formula, case, functional, remark, energy with the rutile phase taken as zero [meV per formula unit]
anatase-type TiO2 containing 1 oxygen vacancy and 1 Ti-site Sr for every 8 formula units, "energetically preferred among sampled configurations, mechanically free", DFT-PBEsol, the same calculation in r2SCAN+rVV10 missed its lab check; the anatase cell is probably only metastable; the anatase cell is partly reconstructed; these methods wrongly put other TiO2 phases below rutile, -87.4
anatase TiO2 co-doped with 1 Y and 1 P on Ti sites per 8 formula units, "energetically preferred among sampled configurations, mechanically free", DFT (LDA), the same calculation in r2SCAN+rVV10 missed its lab check; the anatase cell is partly reconstructed; these methods wrongly put other TiO2 phases below rutile, -63.9
"TiO2:Be,F (α-PbO2 structure, 1 Be_Ti and 2 F_O per cell of 16 f.u.)", "energetically preferred among sampled configurations, mechanically free", r2SCAN+rVV10, this method missed its lab check; the rutile cell is partly reconstructed; the rutile cell can't hold a distortion that may lower it; the α-PbO2-type cell is partly reconstructed; these methods wrongly put other TiO2 phases below rutile; the α-PbO2-type cell's phonons weren't tested, -10.8
"TiO2:Ga,Cl (α-PbO2 structure, 2 Ga_Ti and 2 Cl_O per cell of 8 f.u.)", "energetically preferred among sampled configurations, mechanically free", DFT (LDA), the same calculation in r2SCAN+rVV10 missed its lab check; the α-PbO2-type cell is partly reconstructed; these methods wrongly put other TiO2 phases below rutile; the α-PbO2-type cell's phonons weren't tested, 1.7
anatase-type TiO2 containing 1 oxygen vacancy and 1 Ti-site Pb for every 16 formula units, "energetically preferred among sampled configurations, mechanically free", HSE06 on r2SCAN+rVV10 geometries, the same calculation in r2SCAN+rVV10 missed its lab check; the rutile cell is partly reconstructed; the rutile cell can't hold a distortion that may lower it; these methods wrongly put other TiO2 phases below rutile, -85.0
"TiO2:Y,Cl (α-PbO2 structure, 2 Y_Ti and 2 Cl_O per cell of 8 f.u.)", "energetically preferred among sampled configurations, mechanically free", r2SCAN+rVV10, this method missed its lab check; the α-PbO2-type cell is probably only metastable; the α-PbO2-type cell is partly reconstructed; these methods wrongly put other TiO2 phases below rutile; the α-PbO2-type cell's phonons weren't tested, -77.8
brookite TiO2 with 4 Al for Ti and 2 O vacancies in 16 formula units, "energetically preferred among sampled configurations, mechanically free", HSE06 on r2SCAN+rVV10 geometries, the same calculation in r2SCAN+rVV10 missed its lab check; these methods wrongly put other TiO2 phases below rutile; the brookite cell's phonons weren't tested, -32.0
anatase TiO2 co-doped with 1 Mg and 1 W on Ti sites per 8 formula units, "energetically preferred among sampled configurations, mechanically free", HSE06 on r2SCAN+rVV10 geometries, the same calculation in r2SCAN+rVV10 missed its lab check; these methods wrongly put other TiO2 phases below rutile, -104.1